Computed values

With DFT-r2SCAN, we obtain for Sr3IrO5 in Pnnm an E_form of -2.36 eV atom⁻¹.
With r²SCAN+U, we obtain for TiNb2O4 in P-1 an E_form of -2.71 eV atom⁻¹.